crystal	space group	case	theory	result
tetragonal SrRhGa	P4/nmm	-0.75% biaxial strain in the (001) plane	r2SCAN	DOS near E_F (about ±0.2 eV) 0.255 states/eV per atom; strain energy per atom 1.042 meV atom⁻¹; ⟨σ_∥⟩ (tension positive) -0.947 GPa
monoclinic Ba3Mg2As4	C2/m	-	r2SCANh	volume 30 A^3/atom